Calculated properties

crystal	symmetry	system	functional	remark	result
MgAgInSe3	Cm	-	HSE12s	-	calculated direct band gap 1.363 eV
Mg2Zn2STe3	Pm, No. 6	substitutional I impurity at the S site (IS), 1/4 substitution	r²SCAN	-	cell length a 7.060 angstrom; b 4.366 angstrom; length of lattice vector c 7.639 angstrom; mean distance between the dopant and its 4 nearest neighbours 2.957 angstrom; volume change per atom 3.538 %
Tl2InBiBr6	R3, No. 146	substitutional Cl impurity at the Br site (ClBr) (site 2 of 2), 1/18 substitution	HISS	-	calculated largest gap near EF 2.328 eV; calculated gap between the highest occupied and lowest unoccupied levels 2.328 eV
A15 Ta3Sn	-	-	BEEF-vdW	-	average DOS within approximately ±0.4 eV of the Fermi level 0.981 states/eV per atom
As2Se3	P-3m1, No. 164	isolated sheet, 2L	MS1	-	ionization potential (IP) 5.27 eV
Ag4Cu	I4/mmm	-	HISS	-	average DOS within approximately ±0.4 eV of the Fermi level 0.218 states/eV per atom
PtPd5(100)	C2/m, No. 12	9.0 Å thin film	optPBE-vdW	-	calculated bandgap energy 0.00 eV
RhPt2Bi4	C2/m	(001) surface, 12.1 Å film	r²SCAN	-	mean nearest-neighbour (NN) spacing 2.706 angstrom; slab thickness between the outermost nuclei 11.30 angstrom; shortest nearest-neighbor distance 2.658 angstrom
TiV2WSi2	Pm	-	GGA-PBEsol	-	compression modulus 195 GPa
BaTi2HfO6	Pmn2_1, No. 31	substitutional Y impurity at the Ba site (YBa), 1/4 substitution	r2SCAN50	doubtful: the k-mesh, or the interpolation on it, may be too coarse	calculated gap between the highest occupied and lowest unoccupied levels 1.812 eV
VAl12	Im-3	(001) surface, 7.5 Å film	PBEsol+DMFT	-	calculated bandgap energy 0.00 eV
Fe5Pt4Pd(110)	P2/m, No. 10	9.2 Å thin film	HSE	-	calculated bandgap energy 0.00 eV
HfZr2TiO8	C2/m, No. 12	-	HSE	-	cell length a 9.529 angstrom; b 6.343 angstrom; length of lattice vector c 4.792 angstrom
CmO2	Fm-3m, No. 225	substitutional F impurity at the O site (FO), 1/16 substitution	r²SCAN	doubtful	average DOS within approximately ±0.4 eV of the Fermi level 0.547 states/eV per atom; degree of spin polarisation around EF 100 %
GeSi3C3Sn	P1, No. 1	-	HISS	-	average DOS within approximately ±0.4 eV of the Fermi level 0.089 states/eV per atom
In3AlAsSb3	Amm2, No. 38	substitutional Pb impurity at the Al site (PbAl), 1/4 substitution	PET-OMat-S (machine-learned potential)	-	ΔE_sub 0.79 eV